{"formula": "Ca₂Ni₆Cu₃Ag", "sg": "Imm2, #44", "case": "uniaxial ε_[001] = +1.5%, ε⊥ = 0", "xc": "r2SCAN", "computed VBM–CBM gap [eV]": 0.0}
{"formula": "SrAg₂GeS₃Se", "sg": "P1, #1", "xc": "PBEsol+D3", "computed VBM–CBM gap [eV]": 0.3}
{"formula": "Mg₂Fe₂Ge₂N", "sg": "C2/m, #12", "case": "+1.5% (010) biaxial strain", "xc": "r2SCAN", "unit-cell edge length a [angstrom]": 10.56, "unit cell dimension b [angstrom]": 3.651, "lattice parameter c [angstrom]": 6.576, "mass density [g/cm^3]": 5.320, "average nearest-neighbour interatomic distance [angstrom]": 2.076, "minimum distance from N to its nearest neighbors [angstrom]": 1.727}
{"formula": "Cu2ZnTiS2Se2", "sg": "Aem2", "xc": "PBEsol", "mean atomic volume [A^3/atom]": 20}
{"formula": "ordered TiGe₀.₄Si₀.₆", "sg": "P2/m, #10", "case": "pressurized to 3 GPa", "xc": "LDA", "remark": "doubtful", "N(E) within ~0.2 eV of EF [states/eV per atom]": 0.563}
{"formula": "CsNaOsO₄", "sg": "I4̄, #82", "case": "uniaxially strained by +2% along [001]", "xc": "PBEsol", "strain-induced change in total energy [meV atom⁻¹]": 0.355, "applied uniaxial stress (σ > 0 for tension) [GPa]": 0.333}
{"formula": "RuPdSb", "sg": "F4̄3m, #216", "xc": "PET-OMat-S (machine-learned potential)", "bulk modulus [GPa]": 149}
{"formula": "BaSc2SnO6", "sg": "P4/mmm", "xc": "MS-PBEl", "N(E) within ~0.2 eV of EF [states/eV per atom]": 0.711}
{"formula": "HfSiO₄", "sg": "Cmmm, #65", "xc": "PBEsol", "εs": 24, "measured": "HfSiO4 (amorphous): static permittivity 11"}
{"formula": "LaKSeTe", "sg": "R3m", "xc": "BLYP", "remark": "without LO-TO splitting", "top zone-centre optical mode [cm⁻¹]": 147}
{"formula": "PtAlNi", "sg": "P3m1, #156", "xc": "PBEsol", "N(E) within ~0.2 eV of EF [states/eV per atom]": 0.769}
{"formula": "Fe₆NiGe", "sg": "P4/mmm, #123", "xc": "PBEsol", "magnetic moment per atom [μ_B/atom]": 1.8}
{"formula": "InSe", "case": "sheet, +1.6% uniaxial strain along a shortest lattice vector, other dimensions held", "xc": "PBEsol+D3(BJ)", "CBM effective mass [m_e]": 0.17}
{"formula": "Co₅PdNi₂", "sg": "R3m, #160", "xc": "EAM (force field)", "mean atomic volume [A^3/atom]": 12}
{"formula": "B₄NPSb₂", "sg": "R3m, #160", "xc": "r2SCAN", "E_form [eV atom⁻¹]": 0.4}
{"formula": "NaAgGa2Se4", "sg": "I-42m", "xc": "HSE12s", "computed VBM–CBM gap [eV]": 1.6}